Simulation summary

1. scheelite-type MoSrO<sub>4</sub> (space group I4<sub>1</sub>/a, #88): HSEsol energy of formation -2.62 eV/atom; vs measured: formation enthalpy = -370.3 kcal/mol, or -2.676 eV/atom (298 K)